DFT results

Calculations on S impurity at the (10-13) symmetric tilt boundary with [1-210] tilt axis in hexagonal close-packed Ru (solute concentration at the boundary of 1 atom/0.67 nm²) with GGA-PBEsol (remark: the same calculation in r2SCAN missed its lab check) yield a ΔE_seg for the most stable segregation site, bulk Ru substitutional reference (negative = attractive) of -1.35 eV.